Simulation summary

## electron-impact cracking of GeCl3(O2CH) gas to GeCl2(O2CH)⁺ + Cl + 2e⁻
CCSD(T)//ωB97X-D3(BJ) results
remark: not checked against measurements
thermochemical threshold energy at 0 K: 11.38 eV